{"formula": "fluorinated (001)-oriented m-HfO2 slab with 7.6 bridge-bonded F atoms per nm²", "case": "F atom (in F5Mo; bonded to Mo; F-Mo 1.81 Å; one of 3 alike) of reacted MoF6 (split into F5Mo (on Hf and O) and F (on Hf)), θ = 0.95 nm⁻²", "xc": "r²SCAN on r²SCAN+rVV10 geometries", "remark": "one of several forms of this termination; the surface is metastable, as it has a lower form; other products may be lower", "ground-state Bader charge of F [e]": -0.52, "highest minus lowest initial-state F 1s core-level shift (CLS) among like atoms [eV]": 0.59}